We ran r²SCAN on trigonal Li2IrF6 (P-31m) and found that its magnetic moment per atom is 0.00 μ_B/atom.

We ran r²SCAN on rhombohedral Ca2Pt3O8 (R-3m) and found that its theoretical energy gap is 1.44 eV.

We ran HSE06 on hexagonal Li3Ca2Cu2As3 (P63/mmc) and found that its theoretical smallest direct gap is 1.50 eV.

We ran evGW0 from PBE on IrTeBr (P63mc) and found that its smallest direct gap from eigenvalue self-consistent GW0 is 2.09 eV.